formula & space group & case & functional & result \\
\hline
Ga$_5$InTe$_6$ & - & two-dimensional crystal, biaxial in-plane strain ε = +2.4% & CHGNet 0.3.0+D3(BJ) (machine-learned potential) & strain energy per atom 2.648 meV atom⁻¹; mean in-plane stress (σ$_{xx}$ + σ$_{yy}$)/2 (negative in compression) 0.485 N/m \\
C$_3$Si$_6$Sn & Cm & strained +1.8% in shear between [100] and [010] & PET-OMAD-S (machine-learned potential) & strain energy per atom 0.825 meV atom⁻¹; τ 1.073 GPa \\
cubic Ba$_2$BiO$_6$Ta & Fm-3m & +1.6% biaxial strain in (001), no Poisson relaxation & PET-OMAD-S (machine-learned potential) & strain energy per atom 7.908 meV atom⁻¹; average in-plane stress (σ$_{xx}$ + σ$_{yy}$)/2 (tensile > 0) 4.773 GPa \\
GaIn$_5$N$_6$ & P3m1 & +1% axial strain in the [0001] direction & PET-MAD-S 1.6 (machine-learned potential) & strain energy per atom 0.945 meV atom⁻¹; σ$_{uniaxial}$ (tensile > 0) 2.029 GPa \\